First-principles data

r²SCAN+rVV10 run on In2AsP in P-4m2, interstitial Al finished: ΔM_tot of the cell on adding one Al atom = 0.00 Bohr magnetons
PBEsol-1/2 run on As2BaGa2 in P21/c finished: Eg^dir − Eg (PBEsol-1/2) = 0.12 eV
r2SCAN run on L10 NiPt in P4/mmm, (201) surface finished: workfunction = 4.78 eV
r2SCAN run on CaAgIn4 in Cmcm, (150) surface finished: surface energy σ = 0.62 J/m2
r²SCAN+rVV10 run on Na2Se3Sn2 in I213, (111) facet (remark: may be polar) finished: surface energy σ = 0.45 J/m2
r²SCAN+rVV10 run on CuPtTe4 in P2/m finished: net magnetic moment μ = 0.00 Bohr magnetons per atom
r²SCAN+rVV10 run on ordered In0.75Al0.25Sb in P-43m, (210) facet finished: surface energy σ = 0.74 J/m2
r²SCAN+rVV10 run on CdCu2SSe3Sn in Cm finished: V/N = 23.3 Å³/atom
evGW0 run on ordered Mg0.5Zn0.5Te0.5Se0.5 in R3m finished: calculated bandgap = 3.23 eV
r2SCAN run on CdO4V2 in Fd-3m finished: net magnetic moment μ = 0.00 Bohr magnetons per atom
r2SCAN run on BeGeSb2 in I-42d, (110) surface (remark: on (110), O next to Be, H to Sb) finished: dissociation barrier of adsorbed H2O (r2SCAN) = 0.65 eV, H2O dissociated-state energy with the fragments next to each other (r2SCAN meta-GGA) = -0.75 eV, r2SCAN TS energy for H2O dissociation relative to the gas-phase molecule and clean surface = -0.457 eV
r2SCAN run on Bi4PbS7 in Cm finished: ion-clamped dielectric constant (r²SCAN) = 12.57